[PBE] TiWP₂ [Imm2]: formation energy = -0.84 eV per atom
[r2SCAN] MnCrSe₂Br [Pnma]: formation energy = -0.96 eV per atom
[r2SCAN] Y3Pt2 [P4/mbm]: formation energy = -1.11 eV per atom
[r2SCAN+rVV10] Bi₂Hf₅S₁₃ [C2/m]: formation energy = -1.41 eV per atom
[r2SCAN] RbNaIrO₄ [Cm]: formation energy = -1.13 eV per atom
[r2SCAN+rVV10] Cs2NiSnBr6 [Fm-3m]: formation energy = -1.30 eV per atom
[r2SCAN] La5P2S3 [I4/mmm]: formation energy = -2.23 eV per atom
[r2SCAN] Co₂NiGa [P4/mmm]: formation energy = -0.11 eV per atom
[r2SCAN] ScCu2Al [Fm-3m]: formation energy = -0.43 eV per atom
[r2SCAN+U] Y4CuFe3O12 [P-1]: formation energy = -2.75 eV per atom
[r2SCAN] BiBO3 [Cc]: formation energy = -1.98 eV per atom
[r2SCAN] Hf₅ZnSb₃ [P6₃/mcm]: formation energy = -0.57 eV per atom
[PBE] Na2PdH4 [I4/mmm]: formation energy = -0.26 eV per atom
[r2SCAN] Gd₂Be₂O₅ [C2/c]: formation energy = -3.34 eV per atom
[r2SCAN+rVV10] CsCu₃TiS₄ [P2₁/m]: formation energy = -0.99 eV per atom
[r2SCAN+U] NaLaCrRuO₆ [P2₁]: formation energy = -2.35 eV per atom
[r2SCAN] half-Heusler LuNiSb [F-43m]: formation energy = -0.96 eV per atom
[PBE0] NaPbLuF₆ [P-62c]: formation energy = -3.32 eV per atom
[r2SCAN] La₂Fe₂Cl [P6₃/mmc]: formation energy = -0.68 eV per atom
[r2SCAN] NaLiSiO3 [Cc]: formation energy = -2.64 eV per atom
[r2SCAN+D4] BiSbTeSe2 [R3m]: formation energy = -0.32 eV per atom
[r2SCAN] NaTl3Mo2O8 [P-3m1]: formation energy = -1.82 eV per atom
[r2SCAN] Hf3Fe2H8 [Cmmm]: formation energy = -0.32 eV per atom
[r2SCAN+rVV10] T2-MgAl₂C₂: formation energy = -0.20 eV per atom